Si, N-vacancy complex, spin-polarized, total moment 0 μB at charge state +1 and 1 μB at charge state 0 / DD-r²SCAN / transition level above valence band (+1/0) 0.18 eV / transition level below conduction band (+1/0) 0.97 eV
C-type Dy₂O₃, Si substituting for O / DD-RSH-CAM (remark: an unsure finite-size correction; the host's gap may be too wide; 4f levels left out) / transition level above valence band (+6/+5) 2.82 eV / transition level below conduction band (+6/+5) 3.91 eV